Computed values

In3Ga2Al2P7 (space group No. 160) was studied in GGA-PBEsol, where its electron effective mass m* equals 0.19 m0.

AuGeP (space group No. 160) was studied in BEEF-vdW, where its volume per atom equals 22.8 A^3/atom.